Formula & Symmetry & Case & Theory & Remark & Result \\
\hline
In-Ga-Zn oxide (amorphous, 2:1:1 metal atomic ratio) & - & Zn atom (bonded to 3 O and 1 H; to 4 O without the defect; 1.81 Å from the defect) at an O vacancy holding one H (charge +1; as H on metal; the missing O was bonded to 2 In and 2 Zn; nearest metals Zn at 1.8 Å, Zn at 2.0 Å, In at 2.3 Å, In at 2.6 Å and Ga at 3.4 Å) & r2SCAN & not checked against measurements; a learned potential made the glass; without the cell's charged background, about 0.2 eV higher per unit of positive charge; with the core hole its sign may differ & initial-state Zn 1s binding-energy shift (relative to its element's mean in the defect-free film) 0.64 eV; initial-state Zn 1s binding-energy shift (relative to the same atom without the defect) 0.73 eV \\
wurtzite GaN with Zn on 16.7% of the cation sites and Hf on 16.7% of the cation sites & - & stress-free, one quasi-random Ga32Zn8Hf8N48 cell & r2SCAN+rVV10 & not checked against measurements & longitudinal sound speed along c at open circuit 6.49 km/s \\
amorphous Al$_2$O$_3$ with a surface fluorine density of 7.2 nm⁻² & - & F atom (bonded to B) of intact adsorbed BF3, coverage 0.90 per nm² & r2SCAN on r2SCAN+rVV10 geometries & one small patch, and a learned potential made the glass; the surface is metastable, as it has a lower form; a bond of the surface opens & Bader charge of F (ground state) -0.82 e; Bader charge of F (with the core hole, counting its charge) 0.01 e; adsorbate's gain of Bader electrons with the core hole (which overstates the charge transfer) 0.14 \\
surface reaction C$_2$H$_4$_ads → CH$_2$CH_ads + H_ads on Ir(111) with 3.9 × 10¹⁴ cm⁻² of preadsorbed C & - & 1.03 nm² cell & harmonic transition-state theory on rev-vdW-DF2 & this method missed its lab check on clean surfaces' barriers; the layer rearranges into a lower form than its reference; the search may have missed a lower arrangement of the layer & log10 of the backward rate constant in s⁻¹ (300 °C, per site at unit coverages) 9.6 \\
bare Ru(0001) & - & reaction C3H7O* → C3H6O + H* at a full inhibitor layer of isopropanol (bound by iPrOH → C3H7O* + ½ H2; 3.8 per nm²), 1.57 nm² cell & transition-state theory on r2SCAN+rVV10 & this method missed its lab check on layers' densities and losses & Arrhenius activation energy of desorption of the gaseous product (250 °C) 0.84 eV; log10 of the prefactor of desorption of the gaseous product in s⁻¹ (250 °C) 17.3; log10 of the rate constant of desorption of the gaseous product in s⁻¹ (250 °C) 9.3 \\
aqueous GeH$_2$(SiH$_3$)-OH + H$_3$PO$_4$ reaction (Ge–O cleavage, SiGe cluster model) & - & 3 further explicit waters, etchant at 1 mol/L, associative path & LC-ωPBE-D3(BJ)/SMD//B3LYP-D4 & this method missed its lab check; the change with temperature is unreliable & log10 of the Eyring rate per bond in s⁻¹ (80 °C, 1 mol/L of etchant) 4.7; log10 of the Eyring rate per bond in s⁻¹ (160 °C, 1 mol/L of etchant) 4.5 \\
In-Ga-Zn oxide (amorphous, 1:3:2 metal atomic ratio) & - & O atom (neighbours Ga at 1.91 Å (which has 4 O), Zn at 2.00 Å (4 O), In at 2.16 Å (4 O), Zn at 2.22 Å (4 O); 3.09 Å from the defect) at an O vacancy holding one H (charge 0; as H on metal; the missing O was bonded to 2 In and 1 Ga; nearest metals In at 1.7 Å, In at 2.0 Å, Ga at 2.2 Å, Zn at 3.4 Å and Zn at 3.5 Å) & HSE06 on r2SCAN geometries & a learned potential made the glass; this form is never the stable one in HSE06 & net s spin on the atom (in its PAW sphere) 0.005 electrons; net p spin on the atom (in its PAW sphere) 0.030 electrons \\
Mo(110) (clean surface) & - & ordered monolayer of the thiol C2H6S (R-SH → RS* + ½ H2, R = ethyl), 3.58 molecules per nm², 1 per cell & r2SCAN+rVV10 on rev-vdW-DF2 geometries & this kind of calculation missed its lab check; such changes were mostly too negative & change in work function on coating -1.79 eV \\
gas-phase conversion of SiF$_4$ to SiF$_3$I via protonolysis by HI with release of HF & - & - & ωB97M-V//ωB97X-D3(BJ) & - & Eckart tunneling factor at the highest transition state (100 °C) 1.2; Eckart tunneling factor at the highest transition state (200 °C) 1.1; Eckart tunneling factor at the highest transition state (300 °C) 1.1; Eckart tunneling factor at the highest transition state (400 °C) 1 \\
InGaZnO$_4$ & P2/m, no. 10 & substitutional W on the In site (W$_\text{In}$), with its cations ordered, in its lowest form at each charge & HSE06 & a doubtful state; not checked against measurements & lowest principal value of the elastic dipole (positive if it expands the crystal) (charge +3, Fermi level at the valence band top) -5.3 eV; middle principal value of the elastic dipole (positive if it expands the crystal) (charge +3, Fermi level at the valence band top) 6.7 eV; highest principal value of the elastic dipole (positive if it expands the crystal) (charge +3, Fermi level at the valence band top) 21.5 eV \\
free-standing HfO$_2$ slab (parent phase: polar orthorhombic Pca21, orientation: (011), cation layers: 8) & - & polar axis c, 1×2 cell, with 1 × (O²⁻ added on the positive face and O²⁻ taken off on the negative face) per 74 Å² cell & one-shot HSE06 on r2SCAN+rVV10 orbitals and geometries & not checked against measurements; the k-mesh can miss a band edge & ionisation energy (polarization's positive face) 6.34 eV; ionisation energy (polarization's negative face) 6.56 eV; electron affinity (polarization's positive face) 1.86 eV; electron affinity (polarization's negative face) 2.09 eV; calculated band gap (counting any surface states) 4.47 eV \\
SrTiO$_3$ (perovskite, 4 f.u. cell, 1 Zr in place of Ti) & - & (111) film at -2% biaxial strain, space group P1, pseudocubic axes a ≤ b ≤ c & PBEsol on r2SCAN+rVV10 geometries & not checked against measurements; for one orientation of the dopants & mean Born effective charge of Sr along a 2.48 e; mean Born effective charge of Sr along b 2.52 e; mean Born effective charge of Sr along c 2.59 e; mean Born effective charge of Zr along a 6.52 e; mean Born effective charge of Zr along b 6.47 e; mean Born effective charge of Zr along c 6.60 e \\